Simulation summary

Task: estimate the DFT-PBEsol result for Al2Ga2BSb5 [No. 160].
Answer: K0 58 GPa

Task: estimate the BEEF-vdW result for CuWTi [No. 129] (+1.2% biaxial strain in the (110) plane).
Answer: density of states within about 0.2 eV of the Fermi energy 0.548 states/eV per atom, energy relative to the unstrained structure 3.929 meV atom⁻¹ and average in-plane stress (tensile positive) 3.550 GPa

Q: What does DFT-HSE06 give for Cu3Zn2Al [Cmmm] (remark: without LO-TO splitting)?
A: The ω_max(Γ) is 285 cm-1.

Task: estimate the DFT-PBEsol result for IrSrF6 [No. 148].
Answer: lowest zone-centre optic mode frequency (negative when imaginary) 60.61 cm-1

Task: estimate the r2SCAN-L result for Nb2TaCN2 [No. 8] (remark: doubtful: it includes the strain energy of another functional's geometry).
Answer: formation energy -0.98 eV/atom

Q: What does DFT (LDA) give for CsGeSbBr6 [P312] (remark: doubtful)?
A: The hole effective mass (harmonic mean over directions) is 5.072 m₀.

Task: estimate the PET-OMAD-S (machine-learned potential) result for CuSrSeF [No. 129] (on the lattice of SrCuSF).
Answer: lowest zone-centre optic mode frequency (negative when imaginary) 71.69 cm-1

Q: What does DFT-HSE06 give for WRh2Cu [I4/mmm] (remark: without LO-TO splitting)?
A: The ω_max(Γ) is 243 cm-1.

Q: What does PBEsol+D3 give for K4HClBr2 [No. 10]?
A: The average volume per atom is 30.5 Å³ per atom.

Q: What does DFT-PBEsol give for B2CSe [No. 122] (remark: without LO-TO splitting)?
A: The ω_max(Γ) is 980 cm-1.

Task: estimate the rev-vdW-DF2 result for Pt5GaP [P4/mmm] (-3% uniaxial strain along [110]).
Answer: average volume per atom 15.1 Å³ per atom

Q: What does EAM (force field) give for NiFe7 [No. 229] (remark: without LO-TO splitting)?
A: The ω_max(Γ) is 317 cm-1.